{"formula": "decomposition of adsorbed SiHI to adsorbed SiH and adsorbed I on silicon-terminated HfSi(210) (indexed with b < c < a)", "xc": "rev-vdW-DF2", "Si–I distance in the transition state, breaking bond [Å]": 3.46, "ν‡ (magnitude of the imaginary frequency, fixed slab) [1/cm]": 31, "net QTAIM charge on the adsorbate in the transition state [e]": -0.83, "zero-point energy correction to the forward activation energy [eV]": -0.01}
{"formula": "elementary step SiF2I2* → SiF2I* + I* at the Si/Ti-terminated (0001) surface of Ti5Si3", "xc": "rev-vdW-DF2", "remark": "the program warned about an electronic state; it probably has a faster way to split", "Si–I distance in the transition state, breaking bond [Å]": 3.31, "ν‡ (magnitude of the imaginary frequency, fixed slab) [1/cm]": 72, "net QTAIM charge on the adsorbate in the transition state [e]": -1.18, "zero-point energy correction to the forward activation energy [eV]": -0.01}